{"compound": "ordered VZr₀.₅Ti₀.₅N₂", "space_group": "Pmm2", "method": "PET-OMat-S (machine-learned potential)", "remark": "without LO-TO splitting", "top optical phonon [cm⁻¹]": 591}